When LuSeH [P-6m2] is calculated with GGA-PBEsol, the mean electronic relative permittivity is 9.676 and the long-wavelength refractive index (mean over directions) is 3.111.
When Ga₂AlP₃ [Cmc2₁, orthorhombic] is calculated with GGA-PBEsol, the mean electronic relative permittivity is 9.720 and the long-wavelength refractive index (mean over directions) is 3.118.